Calculated properties

paraguanajuatite (bismuth(III) selenide), 2D sheet, 1 ML; PBE+D3; electron affinity: 5.0 eV
sodium sulphate (Na₂SO₄) (space group No. 63); DFT-PBEsol; calculated widest gap near the Fermi level: 5.065 eV; calculated gap between filled and empty levels: 5.065 eV
lithium orthozirconate (Li₄ZrO₄) (space group No. 63), nitrogen incorporated on the oxygen sublattice (site 1 of 2), dopant: N, 6.25%; DFT-PBEsol; lattice constant a: 8.226 Å; lattice constant b: 7.377 Å; lattice constant c: 6.346 Å; mean distance from the doped site to its 5 nearest neighbours: 2.077 Å; change in volume per atom: 1.033 %
Sc₂TiSiO₇ (space group No. 8), (010) slab, slab thickness = 8.7 Å; DFT-HSE06; ionization energy: 7.5 eV
ordered Mg₁.₅Zn₀.₅In (space group No. 189), (010) slab, slab thickness = 9.9 Å; DFT-PBE (remark: doubtful); density of states within about 0.2 eV of the Fermi level: 0.352 states/eV per atom
normal spinel magnesium orthostannate, indium incorporated on the tin sublattice, 1-in-4 replacement; r²SCANh; calculated widest gap near the Fermi level: 2.890 eV; calculated gap between filled and empty levels: 0.000 eV; net spin moment of the cell: 1 μB; largest spin moment on one atom: 0.195 μB
InSb, (110) film, about 12 Å thick, with P for the outermost Sb; HSE06@PBE; calculated smallest direct gap: 0.722 eV
Hf₃TaC₄ (space group No. 166), boron incorporated on the carbon sublattice (next to 6 Hf), 1-in-16 replacement; SCAN; density of states within about 0.4 eV of the Fermi level: 0.202 states/eV per atom
RuPt4, (001) film, about 14 Å thick ({110} on the underlying cubic axes), with Au for the outermost Pt; PBEsol+SOC; calculated band gap: 0.0 eV
ordered AlP₀.₂₅As₀.₇₅ (space group No. 38), neutral aluminum vacancy (next to 3 As and 1 P), 32-atom cell, chemical potentials of the pure elements; PBE+D3(BJ) (remark: doubtful: it includes the strain energy of another functional's geometry); defect formation energy: 4.3 eV
CoNiB (space group No. 46); DFT-r2SCAN; lattice constant a: 4.177 Å; lattice constant b: 4.967 Å; lattice constant c: 4.964 Å
Bi₂InSbS₆ (space group No. 8), 2D sheet, 1 ML; HSE06@PBE (remark: doubtful); electron affinity: 4.8 eV
TaSiC₂ (space group No. 156), gallium incorporated on the silicon sublattice (site 3 of 3), 1-in-9 replacement; optB86b-vdW; density of states within about 0.4 eV of the Fermi level: 0.251 states/eV per atom
CeZr₃O₈ (space group No. 221); MACE-MPA-0 (machine-learned potential); shear modulus (Hill average): 83.84 GPa; Young's modulus (Hill average): 223.5 GPa; highest zone-centre vibration of the computed cell: 638.4 cm⁻¹; Poisson's ratio (Hill average): 0.333; longitudinal speed of sound in a polycrystal: 7.307 km/s; transverse speed of sound in a polycrystal: 3.657 km/s
B2 cobalt aluminide (space group No. 221), (110) slab, slab thickness = 8.0 Å; DFT (LDA); work function: 5.0 eV
Mo₃Re (space group No. 123); DFT-PBEsol; elastic constant C33: 493.1 GPa; elastic constant C44: 129.1 GPa; Poisson's ratio (Hill average): 0.312
copper (Cu), (001) slab, slab thickness = 14.3 Å; r²SCAN+rVV10 (remark: doubtful: it includes the strain energy of another functional's geometry); surface energy: 2.0 J/m2; vs experiment: Cu (Fm-3m): mean surface energy = 1.65 J/m²
ZrOSe (space group No. 198), (001) slab, slab thickness = 5.8 Å; DFT-r2SCAN; surface energy: 1.1 J/m2
Li₄SrP₂ (space group No. 166), (10-10) slab, slab thickness = 6.1 Å; DFT-PBEsol; electron affinity: 2.9 eV
BaPbNb₂O₆ (space group No. 123), neutral lead vacancy, 40-atom host supercell; DFT-PBEsol; density of states within about 0.4 eV of the Fermi level: 0.242 states/eV per atom
K₂Au₂GeSe₄, (010) thin film, thickness ≈ 10 Å, indices referred to the ordered cell; DFT-PBE; lattice constant a: 6.512 Å; lattice constant b: 23.54 Å; mean distance to the nearest neighbour: 2.621 Å; height between the outermost atoms: 9.814 Å
α-cristobalite silica (space group No. 92), neutral interstitial hydrogen atom, supercell size: 24 atoms, chemical potential limit: Si-rich; DFT (LDA) (remark: doubtful: it includes the strain energy of another functional's geometry); defect formation energy: 2.7 eV
ordered Cs₀.₂₅Rb₀.₇₅H (space group No. 221); DFT-PBEsol; bulk modulus: 12 GPa
Si₅GeP₆, 2D sheet; DFT-PBEsol; energy of mixing from GeP and SiP as such sheets: 4.341 meV/atom